Simulation summary

* the aqueous cleavage of the Si-O bond of Si(C3H7)(OH)2-OSiH3 (a cluster model of a low-k film or a silane's monolayer) by water (helped by H3PO4), 3 further explicit waters, etchant at 1 mol/L, associative path: B3LYP-D4/C-PCM (remark: this method missed its lab check) Gibbs free energy increase at 25 °C between the two points that define the ωB97M-V barrier 94.6 kJ/mol
* gas-phase electron-impact dissociative ionization e + SiF4(NH3) → SiF3(NH3)⁺ + F + 2e: r2SCAN-D4//ωB97X-D3(BJ) (remark: not checked against measurements) thermodynamic energy threshold E_thr at 0 K 12.32 eV
* CH3NCH2CH adsorbed on the Ni/Si termination of NiSi(111): r2SCAN+rVV10//rev-vdW-DF2 (remark: the same calculation in rev-vdW-DF2 missed its lab check) formation energy E_f with respect to gaseous CH4, NH3 and H2 1.68 eV
* gas-phase reaction AlMe3 + NH3 → AlMe2(NH2) + CH4: CCSD(T)//PBE0-D3(BJ) (remark: not checked against measurements) reaction enthalpy at 298 K -104.4 kJ/mol